Calculated properties

With TM, we obtain for ScMnSi [P4/nmm] (remark: doubtful: it includes the strain energy of another functional's geometry) a ΔEf of -0.71 eV/atom.
Calculations on the (11-20) surface plane of C3 O1 Ti4 [#166] (4.6 Å thick film) with PBEsol yield a γ_surf of 3.50 J/m2.